Calculations on bismuth tantalum oxide (BiTaO4) (Pbcn) with DD-r²SCANH with spin-orbit coupling yield a DD-r2SCANH minimum direct gap minus fundamental gap of 0.07 eV.

Calculations on ordered CdTe0.25S0.75 (P-43m) with DD-r²SCANH with spin-orbit coupling yield a DD-r2SCANH minimum direct gap minus fundamental gap of 0.00 eV.

With DD-r²SCANH, we obtain for MgScAlO4 (R3m) a DD-r2SCANH minimum direct gap minus fundamental gap of 0.00 eV.

With DD-r²SCANH with spin-orbit coupling, we obtain for Sr2OCl2 (Ibam) a DD-r2SCANH minimum direct gap minus fundamental gap of 0.04 eV.

Calculations on thallium hafnium selenide (Tl2HfSe3) (P21/m) with DD-r²SCANH with spin-orbit coupling yield a DD-r2SCANH minimum direct gap minus fundamental gap of 0.20 eV.

With DD-r²SCANH with spin-orbit coupling, we obtain for barium tin oxide (Ba2Sn3O8) (C2/m) a DD-r2SCANH minimum direct gap minus fundamental gap of 0.54 eV.

Calculations on wurtz-stannite Cu2MgSiSe4 with DD-r²SCANH with spin-orbit coupling yield a DD-r2SCANH minimum direct gap minus fundamental gap of 0.00 eV.

Calculations on strontium calcium silicide (SrCaSi) (Pnma) with DD-r²SCANH with spin-orbit coupling yield a DD-r2SCANH minimum direct gap minus fundamental gap of 0.02 eV.